Calculated properties

| Compound | Symmetry | Case | Functional | Calculated band gap E_g [eV] |
|---|---|---|---|---|
| ordered LiSn0.5Ge0.5NO | Pc | - | HSE06@PBE | 3.62 |
| TaNbS4 | - | sheet | optB88-vdW | 0.00 |